When tetragonal Ta₅Fe₄Co (P4/mmm) is calculated with r2SCAN, the near-Fermi-level density of states (DOS, window half-width ≈ 0.2 eV) is 0.605 states/eV per atom, the spin polarisation near the Fermi level is 68.07 % and the maximum atom-resolved spin moment is 1.557 μB.

When cubic Hf₄BP₃ (Pm3̄m) (at 6 GPa) is calculated with r2SCAN, the near-Fermi-level density of states (DOS, window half-width ≈ 0.2 eV) is 0.315 states/eV per atom.

When BaVCoP2 (I-4m2) (at 1.5 GPa) is calculated with PBEsol, the near-Fermi-level density of states (DOS, window half-width ≈ 0.2 eV) is 0.879 states/eV per atom, the spin polarisation near the Fermi level is 30.33 % and the maximum atom-resolved spin moment is 0.366 μB.

We ran PBEsol on rhombohedral BaZrN₂ (R3̄m) and found that its near-Fermi-level density of states (DOS, window half-width ≈ 0.2 eV) is 0.174 states/eV per atom, its mean Fermi velocity ⟨vF⟩ is 2.870 10⁵ m/s, its isotropic shear modulus μ (Hill approximation) is 93.74 GPa, its Hill-averaged Young's modulus is 232.7 GPa, its elastic stiffness constant C11 is 275.5 GPa and its elastic stiffness constant C12 is 78.79 GPa.

We ran LDA on tetragonal Ti₂CoCu (P4/mmm) and found that its near-Fermi-level density of states (DOS, window half-width ≈ 0.2 eV) is 1.402 states/eV per atom, its mean Fermi velocity ⟨vF⟩ is 2.400 10⁵ m/s and its maximum atom-resolved spin moment is 0.001 μB.

We ran r2SCAN on monoclinic LaPtAu₂ (C2/c) (ε = +2.4% along [100], all other strain components zero) and found that its near-Fermi-level density of states (DOS, window half-width ≈ 0.2 eV) is 0.373 states/eV per atom, its strain energy Es is 5.105 meV per atom and its uniaxial stress σ (positive in tension) is 3.106 GPa.

We ran WC on tetragonal IrPd₂ (I4/mmm) (at 4 GPa) and found that its near-Fermi-level density of states (DOS, window half-width ≈ 0.2 eV) is 1.757 states/eV per atom and its mean Fermi velocity ⟨vF⟩ is 3.240 10⁵ m/s.

We ran LDA on tetragonal TaVPd (P4mm) (at 4.5 GPa) and found that its near-Fermi-level density of states (DOS, window half-width ≈ 0.2 eV) is 0.890 states/eV per atom.

When trigonal Cr₂Ru (P3̄m1) is calculated with rVV10 (remark: doubtful), the near-Fermi-level density of states (DOS, window half-width ≈ 0.2 eV) is 1.178 states/eV per atom, the spin polarisation near the Fermi level is 55.95 % and the maximum atom-resolved spin moment is 1.554 μB.

We ran r2SCAN-L on orthorhombic W₄Ir₂PtAg (Pmm2) and found that its near-Fermi-level density of states (DOS, window half-width ≈ 0.2 eV) is 0.524 states/eV per atom.

We ran HSE12s on hexagonal ZrSe (P6̄2m) and found that its near-Fermi-level density of states (DOS, window half-width ≈ 0.2 eV) is 0.243 states/eV per atom.

We ran vdW-DF2 on PdSn (Pnma) (+1.5% uniaxial strain along [100]) and found that its near-Fermi-level density of states (DOS, window half-width ≈ 0.2 eV) is 0.255 states/eV per atom.

We ran mBEEF on trigonal Ir₃Pd₂Cu (P3̄m1) (at 3 GPa) and found that its near-Fermi-level density of states (DOS, window half-width ≈ 0.2 eV) is 1.177 states/eV per atom.

We ran HSE06 on tetragonal Ba₅AuZn₄ (P4/mmm) (+0.75% uniaxial deformation along [100]) and found that its near-Fermi-level density of states (DOS, window half-width ≈ 0.2 eV) is 0.807 states/eV per atom, its strain energy Es is 0.285 meV per atom and its uniaxial stress σ (positive in tension) is 0.257 GPa.

We ran optB88-vdW on hexagonal Ti (P6/mmm) (remark: doubtful: the average over energy may be far from the value at the Fermi level itself, and can even change the other way) and found that its near-Fermi-level density of states (DOS, window half-width ≈ 0.2 eV) is 1.071 states/eV per atom.

When cubic Hf₄BO₃ (Pm3̄m) (lattice parameters set to Hf₄BN₃ values) is calculated with LDA (VWN), the near-Fermi-level density of states (DOS, window half-width ≈ 0.2 eV) is 0.434 states/eV per atom.

We ran PBEsol on hexagonal Y₃Rh₂ZnIn₃ (P6̄2m) and found that its near-Fermi-level density of states (DOS, window half-width ≈ 0.2 eV) is 0.626 states/eV per atom.

We ran PBEsol on tetragonal LaPd₅Al₄ (P4/mmm) and found that its near-Fermi-level density of states (DOS, window half-width ≈ 0.2 eV) is 0.355 states/eV per atom, its isotropic shear modulus μ (Hill approximation) is 51.24 GPa, its Hill-averaged Young's modulus is 137.2 GPa, its elastic stiffness constant C11 is 169.5 GPa, its elastic stiffness constant C12 is 129.6 GPa and its elastic stiffness constant C13 is 111.7 GPa.

When orthorhombic RbCsO₆ (Cmmm) is calculated with rSCAN, the near-Fermi-level density of states (DOS, window half-width ≈ 0.2 eV) is 1.534 states/eV per atom.

We ran SCAN on hexagonal IrGe (P6₃/mmc) and found that its near-Fermi-level density of states (DOS, window half-width ≈ 0.2 eV) is 0.335 states/eV per atom and its mean Fermi velocity ⟨vF⟩ is 8.926 10⁵ m/s.

We ran optB86b-vdW on tetragonal La₂FeIr₄Ge₃ (P4̄m2) (remark: not the ground state) and found that its near-Fermi-level density of states (DOS, window half-width ≈ 0.2 eV) is 0.592 states/eV per atom, its spin polarisation near the Fermi level is -15.23 % and its maximum atom-resolved spin moment is 2.438 μB.

When TiO (P-62m) is calculated with HSE03, the near-Fermi-level density of states (DOS, window half-width ≈ 0.2 eV) is 0.073 states/eV per atom.

When tetragonal Ti₆CoAg (I4/mmm) is calculated with r2SCAN, the near-Fermi-level density of states (DOS, window half-width ≈ 0.2 eV) is 1.025 states/eV per atom.

When trigonal Co₂Ni (P3̄m1) is calculated with PBEsol, the near-Fermi-level density of states (DOS, window half-width ≈ 0.2 eV) is 0.938 states/eV per atom, the mean Fermi velocity ⟨vF⟩ is 3.356 10⁵ m/s, the spin polarisation near the Fermi level is -66.90 % and the maximum atom-resolved spin moment is 1.616 μB.

We ran revTPSS on rhombohedral Zr₂Ti₂CN₃ (R3m) (+1.2% uniaxial deformation along [0001]) and found that its near-Fermi-level density of states (DOS, window half-width ≈ 0.2 eV) is 0.347 states/eV per atom.

We ran PBEsol on hexagonal Sc₃RuCoGa₄ (P6̄) (-2.4% equibiaxial strain in (0001), other strain components zero) and found that its near-Fermi-level density of states (DOS, window half-width ≈ 0.2 eV) is 0.573 states/eV per atom, its strain energy Es is 18.55 meV per atom and its direction-averaged in-plane stress σip (positive for tension) is -7.844 GPa.

When rhombohedral Sc₃N (R3̄c) (lattice parameters set to Sc₃O values) is calculated with mBEEF (remark: doubtful: the average over energy may be far from the value at the Fermi level itself, and can even change the other way), the near-Fermi-level density of states (DOS, window half-width ≈ 0.2 eV) is 1.180 states/eV per atom.

When hexagonal TiFeAs (P6̄2m) is calculated with LDA, the near-Fermi-level density of states (DOS, window half-width ≈ 0.2 eV) is 0.844 states/eV per atom.

We ran r2SCAN on hexagonal Y₄InGaN₂ (P6̄m2) and found that its near-Fermi-level density of states (DOS, window half-width ≈ 0.2 eV) is 0.504 states/eV per atom, its isotropic shear modulus μ (Hill approximation) is 55.12 GPa, its Hill-averaged Young's modulus is 138.1 GPa, its elastic stiffness constant C11 is 162.6 GPa, its elastic stiffness constant C12 is 56.81 GPa and its elastic stiffness constant C13 is 58.99 GPa.

We ran r2SCAN on orthorhombic Hf₄Mn (Ibam) and found that its near-Fermi-level density of states (DOS, window half-width ≈ 0.2 eV) is 1.002 states/eV per atom, its spin polarisation near the Fermi level is -4.43 % and its maximum atom-resolved spin moment is 1.809 μB.

We ran MS-B86bl on tetragonal TiRh₄Al₅ (P4/mmm) (biaxially strained by -1.5% in the (001) plane) and found that its near-Fermi-level density of states (DOS, window half-width ≈ 0.2 eV) is 0.308 states/eV per atom, its strain energy Es is 5.104 meV per atom and its direction-averaged in-plane stress σip (positive for tension) is -3.760 GPa.

We ran revTPSS on orthorhombic Pb₂CdZnSe₄ (Pmmm) and found that its near-Fermi-level density of states (DOS, window half-width ≈ 0.2 eV) is 0.185 states/eV per atom.